First-principles data

formula	space group	case	method	average outward breathing displacement of the defect's nearest neighbours [Å]	maximum atomic displacement in the host lattice [Å]
TiWMn4	F-43m	neutral Ti vacancy, supercell size: 24 atoms	r2SCAN	-0.057	0.118
Ti2NiZn5	I4/mmm	neutral Ni-on-Ti antisite, 32-atom cell	r2SCAN	-0.043	0.100